{"compound": "TiTaSi (titanium tantalum silicide)", "space_group": "Fmmm", "method": "r2SCAN", "mean formation energy of a set of vacancies [eV]": 3.01}
{"compound": "Hf4RuCu", "space_group": "F-43m", "system": "(331) surface", "method": "r2SCAN", "surface energy per unit area [J/m²]": 2.1}
{"compound": "CaCoC2 (calcium cobalt carbide)", "space_group": "Amm2", "method": "r2SCAN", "E_form [eV per atom]": -0.1}
{"compound": "SrPtGa", "space_group": "P213", "system": "interstitial H", "method": "r2SCAN", "remark": "in a cell of 12 atoms", "binding energy for single-H insertion [eV]": 0.16, "effective volume of one added hydrogen atom [Å^3]": 1.9}
{"compound": "Bi5Os2O12 (bismuth osmium oxide)", "space_group": "C2/m", "method": "r2SCAN+rVV10", "E_form [eV per atom]": -1.3}
{"compound": "CdZnGa4S8 (cadmium zinc gallium sulfide)", "space_group": "P-4", "system": "(101) surface", "method": "r2SCAN+rVV10", "remark": "may be polar", "surface energy per unit area [J/m²]": 0.7}
{"compound": "AcPtAl intermetallic", "space_group": "P2_13", "method": "r2SCAN", "net spin moment [μB per atom]": 0.0}
{"compound": "Sr4CoNbO8 (strontium cobalt niobium oxide)", "space_group": "Cmmm", "method": "r2SCAN+rVV10", "crystallographic density Dx [g/cc]": 5.64, "energy relative to the most stable decomposition products [meV/atom]": -26, "cohesive energy per atom [eV per atom]": 5.94}